Calculated properties

r²SCAN on HSE06 geometries predicts that the Sn_Hf–W_Hf center in monoclinic hafnium oxide in P21/c, #14 (charge -2, spin 1, about C1 symmetry, nucleus: Sn with 4 O at 2.16 to 2.47 Å, part of the defect, 3.25 Å from the atom with the most spin) has an atomic spin population (Voronoi partitioning) of 0.003 electrons.
HSE06 predicts that interstitial Ir in 4H-SiC in P63mc (4H polytype, charge +2, spin 1/2, about Cs symmetry, nucleus: Si with 4 C at 1.77 to 2.05 Å and 1 Ir at 2.20 Å, 2.2 Å from the atom with the most spin, mean of 2 alike) (remark: this charge is never the stable one; sensitive to the k-mesh) has an atomic spin population (Voronoi partitioning) of 0.032 electrons and a Np↑ − Np↓ in the atom's PAW sphere of 0.018 electrons.